Formula; Space group; Case; Theory; Lowest static frequency in the superlattice at 300 K by SCPH in a potential corrected to r2SCAN [cm⁻¹]; Static frequency of the softest mode that doubles the cell at 300 K by SCPH in a potential corrected to r2SCAN [cm⁻¹]; Static frequency of the lowest optical mode at Γ at 300 K by SCPH in a potential corrected to r2SCAN [cm⁻¹]; Static frequency of the lowest optical mode at Γ, if it's polar, at 300 K by SCPH in a potential corrected to r2SCAN [cm⁻¹]; Anharmonicity σ, with zero-point motion, at 300 K by SCPH in a potential corrected to r2SCAN; Volume at 300 K by SCPH in a potential corrected to r2SCAN [Å³ per atom]
ZnAl2GeN4; I-42m; temperature: 300; self-consistent phonons (a learned potential corrected by r2SCAN, on DFT's structure as the potential relaxed it when warm); 98; 141; 190; 190; 0.18; 10.95